formula & space group & case & method & remark & result \\
\hline
antiperovskite Sc3TlC & - & r2SCAN-optimized geometry & r2SCAN with spin–orbit coupling & its Fermi surface is small, so slight doping could change this greatly & ballistic conductance per area (across the (001) plane) 0.0182 ×10¹⁵ S/m²; ballistic conductance per area (across the (110) plane) 0.0167 ×10¹⁵ S/m²; ballistic conductance per area (across the (111) plane) 0.0171 ×10¹⁵ S/m² \\
FeSi-type PdGa & - & r2SCAN-optimized geometry & hybrid DFT (HSE06) & - & ballistic conductance per area (across the (001) plane) 0.480 ×10¹⁵ S/m²; ballistic conductance per area (across the (110) plane) 0.458 ×10¹⁵ S/m²; ballistic conductance per area (across the (111) plane) 0.480 ×10¹⁵ S/m² \\
Ca2Pd2Cd & Immm & crystal structure from r²SCAN, cell edges a, b, c in order of increasing length & DFT (PBEsol) & - & ballistic conductance per area (across the (001) plane) 0.403 ×10¹⁵ S/m²; ballistic conductance per area (across the (100) plane) 0.609 ×10¹⁵ S/m²; ballistic conductance per area (across the (010) plane) 0.502 ×10¹⁵ S/m²; ballistic conductance per area (across the (110) plane) 0.583 ×10¹⁵ S/m²; ballistic conductance per area (across the (101) plane) 0.606 ×10¹⁵ S/m²; ballistic conductance per area (across the (011) plane) 0.489 ×10¹⁵ S/m² \\
Pd5HgP & P4/mmm & r2SCAN-optimized geometry & LAK & - & ballistic conductance per area (across the (001) plane) 0.542 ×10¹⁵ S/m²; ballistic conductance per area (across the (100) plane) 0.496 ×10¹⁵ S/m²; ballistic conductance per area (across the (110) plane) 0.539 ×10¹⁵ S/m²; ballistic conductance per area (across the (101) plane) 0.528 ×10¹⁵ S/m²; ballistic conductance per area (across the (111) plane) 0.540 ×10¹⁵ S/m² \\